Crystal & Space group & System & Theory & Remark & Result & experiment \\
\hline
silicon & - & Rh on a lattice site ($\mathrm{Rh_{Si}}$), net spin moment: 0 μB for charge +1, 1 μB for charge 0 & DD-r²SCAN & - & (0/+) defect level above the top of the valence band 0.56 eV; donor ionization energy (0/+) 0.58 eV & Si (Fd-3m): defect level below the conduction band 0.52 eV (for Rh, donor, substitutional), defect level below the conduction band 0.54 eV (for Rh, donor, substitutional, hydrogenated sample) \\
reaction Ta(N(CH3)2)4N* + H* → Ta(N(CH3)2)3N* + HN(CH3)2* on N-terminated ε-TaN(10-11) & - & - & harmonic transition-state theory on r²SCAN+rVV10//rev-vdW-DF2 & the same calculation in rev-vdW-DF2 missed its lab check on barriers & log10 of the forward rate constant in site⁻¹ s⁻¹ at 200 °C and unit coverages -12.1; log10 of the forward rate constant in site⁻¹ s⁻¹ at 300 °C and unit coverages -7.6; log10 of the forward rate constant in site⁻¹ s⁻¹ at 400 °C and unit coverages -4.5; log10 of the site-normalized backward rate constant in s⁻¹ at unit coverages, 300 °C -16.8 & - \\
monoclinic zirconium dioxide & - & Re replacing Zr ($\mathrm{Re_{Zr}}$), net spin moment: 0 μB for charge +3, 1 μB for charge +2 & HISS & such values missed their lab check & vertical emission energy for radiative electron capture at charge state +3 3.46 eV; Franck-Condon photoionization energy for electron release from charge +2 5.44 eV & - \\
MoF$_6$ on Mo(110) with 5.3 preadsorbed CH$_3$ per nm² & - & simulation cell of 1.12 nm² in the surface plane & RPBE//rev-vdW-DF2 & the same calculation in rev-vdW-DF2 missed its lab check on clean surfaces & ΔE$_{ads}$ (negative for stable adsorption) -0.93 eV & - \\
bare Ru(0001) & - & tricarbonyl(trimethylenemethane)ruthenium adsorbed on a full inhibitor layer of aniline (bound by aniline → C6H6N* + ½ H2; 1.9 per nm²), less one molecule per cell,, 1.57 nm² cell & transition-state theory on rev-vdW-DF2//r²SCAN+rVV10 & not checked against measurements; with estimated vibrations & Arrhenius activation energy of molecular desorption at 250 °C 3.41 eV; log10 k$_{des}$ (k$_{des}$ in s⁻¹) for desorption of the intact molecule at 150 °C -22.5; log10 k$_{des}$ (k$_{des}$ in s⁻¹) for desorption of the intact molecule at 250 °C -14.7; log10 k$_{des}$ (k$_{des}$ in s⁻¹) for desorption of the intact molecule at 350 °C -9.4 & - \\
amorphous InGaZnO_x (In/Ga/Zn molar ratio 3/1/1) & - & 42 In atoms, pristine, quenched model 4 & HSE06 on r²SCAN geometries & such values missed their lab check, which had only other elements; a learned potential made the glass & average magnitude of the ¹¹⁵In quadrupole coupling constant C_Q over all In atoms 219 MHz; average magnitude of C_Q(¹¹⁵In) for the 20 In atoms bonded to 5 O 226 MHz; average magnitude of C_Q(¹¹⁵In) for the 22 In atoms bonded to 6 O 211 MHz & - \\
TiN(001)/m-HfO$_2$(010)/TiN(001) stack with 3.7 extra O atoms per nm² & - & Hf atom (bonded to 5 O at 1.94 to 2.14 Å; 2.0 Å from the defect's centre; 3.2 Å into the monoclinic HfO2(010) from the electrode's outer plane) at an O vacancy (2.0 Å into the monoclinic HfO2(010) from the electrode's outer plane) in a stack & r2SCAN & one small model of the interface; includes a wider rearrangement of the stack; atoms move off their sites; the defect has rebonded away from its first site & hafnium net charge from Bader partitioning of the ground-state density 2.69 e; electron accumulation on the atom upon its core ionization, counted over bands within approx. 1 eV of the Fermi level 0.34 & - \\
gaseous PtO2 & - & name: platinum dioxide & ωB97X-D3(BJ) & - & q$_{Hirshfeld}$(Pt) 0.47 e; Hirshfeld charge on each O atom -0.24 e & - \\
single Nb adatom on suspended graphene with a tetravacancy made by removing one C atom and its three neighbours, each of its 6 edge atoms terminated by one H & - & - & rev-vdW-DF2 on r²SCAN+rVV10 geometries & the same calculation in r2SCAN+rVV10 missed its lab check; a lower state that displaces an atom of the sheet isn't counted & binding energy at the most stable site, relative to the free atom (positive = bound) 3.41 eV; energy at the global minimum site vs. adatom on the pristine sheet -1.94 eV & - \\
OH-terminated α-cristobalite SiO$_2$(101) bearing 4.9 single Si–OH groups per square nanometer & - & Hf atom (in Cl2Hf; bonded to 2 Cl, and to 2 O of the surface) of the adsorbed product of the step O-H* + O-HfCl3* → (O)2HfCl2* + HCl (earlier: HfCl4 binds at O-H and loses Cl as HCl), surface coverage 0.61 nm⁻² & PBEsol ΔSCF on r²SCAN+rVV10 geometries & its lab check passed, but had no case like this; its calibration, in a metal, may not carry over; the product may have lower forms; less sure for a transition metal in a compound & Hf 4f7/2 core-electron binding energy (CEBE) from the adsorbate-free substrate's vacuum level on a scale anchored to one measured line 22.91 eV & - \\
electron-attachment-induced cleavage of vapor-phase MnO$_3$Cl into neutral MnO$_3$ and the atomic chlorine anion & - & - & r²SCAN-D4//ωB97X-D3(BJ) & not checked against measurements; the double hybrid and the other functionals disagree & E$_{th}$ (thermochemical, 0 K) -0.67 eV & - \\
the reaction SiClI* → SiI* + Cl* on Si-terminated IrSi(011) (axes b < a < c) & - & - & harmonic transition-state theory on rev-vdW-DF2 & this method missed its lab check on barriers; an adsorbate has partly split & log10 of the site-normalized backward rate constant in s⁻¹ at unit coverages, 300 °C 8.6 & - \\
gaseous SnBr2 & - & name: tin dibromide & ωB97X-D3(BJ) & - & q$_{Hirshfeld}$(Sn) 0.43 e; Hirshfeld charge on each Br atom -0.21 e & - \\
tetragonal (P42/nmc) Hf0.5Zr0.5O2 with Ti on 6.25% of the cation sites & - & clamped to the polar phase's (001) plane at +1% biaxial strain, in its own lowest orientation, one quasi-random Hf15Zr15Ti2O64 cell & HSE06 on r²SCAN+rVV10 geometries & the same calculation in r2SCAN+rVV10 missed its lab check; the tetragonal cell is distorted, and is tetragonal only on average & ΔE relative to the polar Pca2_1 film 26.0 meV per formula unit & - \\
*Si$_3$H$_8$ → *SiH$_3$SiH$_2$ + *SiH$_3$ on the Si-terminated (111) facet of CoSi$_2$ & - & - & RPBE//rev-vdW-DF2 & - & TS energy vs. gas-phase reactant 1.26 eV & - \\
cubic Y2O3 & Ia-3 & C migration by the interstitial mechanism, path: the lowest for long-range travel, charge +4 & PBEsol & not checked against measurements & migration barrier 1.83 eV & - \\
HF-dosed fluorinated α-Al$_2$O$_3$(0001), 15.3 bridging F/nm² before dosing and 1.5 HF/nm² adsorbed & - & removal of one surface atom as AlF3(g), lateral cell area of 1.37 nm² & r²SCAN+rVV10 & not checked against measurements; a rebuilt layer, which a real surface needn't reach; an upper bound & ΔE$_{rem}$ (minimum over sites found, any ligands supplied by the surface) 3.23 eV & - \\
C$_2$H$_2$(ads) on IrAl(110) with Al/Ir termination & - & - & detailed balance with unit sticking on r²SCAN+rVV10//rev-vdW-DF2 & the same calculation in rev-vdW-DF2 missed its lab check on binding energies & log10 of the desorption rate constant in s⁻¹ at 200 °C -15.1; log10 of the desorption rate constant in s⁻¹ at 300 °C -9.5; log10 of the desorption rate constant in s⁻¹ at 400 °C -5.6 & - \\
aqueous cleavage of the B-O bond of [B(OH)2F-OSiH3]⁻ (a cluster model of borosilicate glass) by acid hydrolysis with H3O⁺ & - & reactants plus 3 explicit H2O, etchant conc. 1 M, dissociative mechanism & r²SCAN-D4/SMD//B3LYP-D4 & this method missed its lab check & reactant-complex free energy at 25 °C, referenced to the free reactants -15.1 kJ/mol; Gibbs energy of the first transition state relative to the separated reactants (B-O breaks, 25 °C) 20.1 kJ/mol; free-energy change at 25 °C from the separated reactants to the intermediate with the bond broken and the site left vacant -2.8 kJ/mol; free energy of the second transition state (formation of the B–O bond) relative to the isolated reactants at 25 °C 18.8 kJ/mol; G$_{rel}$ of the product complex (25 °C, reference: infinitely separated reactants) -1.7 kJ/mol & - \\
scission by aqueous HF$_2$⁻ of the Hf–N bond in a Hf(OH)$_3$-NHHf(OH)$_3$ cluster modeling the oxidized surface of hafnium nitride & - & explicit solvation by 3 further H2O, 1 mol dm⁻³ etchant, mechanism in which the metal first coordinates the new ligand & B3LYP-D4/C-PCM & this method missed its lab check; the metal has fewer neighbors than in many solids, so may react far more easily than its film; the metal may hold too few waters; ωB97M-V's barriers on metals are below measured ones; forms with a further bridge, which can be much lower, were left out & rise in G at 25 °C evaluated between the same two points as the ωB97M-V barrier 81.1 kJ/mol & - \\
amorphous oxide of Ga and Zn in the atomic ratio 5:1 & - & O vacancy (charge +1; the missing O was bonded to 2 Ga and 2 Zn; nearest metals Ga at 1.8 Å, Zn at 2.0 Å, Zn at 2.2 Å, Ga at 2.3 Å and Ga at 3.2 Å) & HSE06 on r²SCAN geometries & not checked against measurements; a learned potential made the glass; this form is never the stable one in HSE06 & rms width of the whole ESR spectrum from In, Ga and H hyperfine coupling 104.2 mT; residual In, Ga and H hyperfine-induced ESR width without the dominant nucleus (SD of the full spectrum about its centre) 5.3 mT; spin participation ratio (as a fraction of a cell of about 170 atoms) 0.032 & - \\
gaseous TiOCl2 & - & name: dichlorooxotitanium & ωB97X-D3(BJ) & - & internuclear separation R(Ti–O) 1.576 Å; central atom–ligand distance d(Ti–Cl) 2.220 Å; Cl–Ti–Cl interatomic angle 128 °; ∠Cl–Ti–O 116 ° & - \\
substitutional H at the Sc site 0.2 Å below the Al/Sc-terminated Al$_3$Sc(111) surface & - & H sits at the side of the vacancy, whose formation is included & rev-vdW-DF2 & this method missed its lab check on pure metals & substitution energy (H taken from gaseous ½ H2, Sc returned to solid Sc) 2.15 eV; energy of segregation from the corresponding site 4.9 Å deep to this site (negative if favorable) -0.70 eV & - \\
dissociative ionization of gaseous PH$_2$(CF$_3$) by electron impact to give rearranged PH(CF$_3$)⁺, neutral H and 2 outgoing electrons & - & - & r²SCAN-D4//ωB97X-D3(BJ) & not checked against measurements & E$_{th}$ (thermochemical, 0 K) 11.70 eV & - \\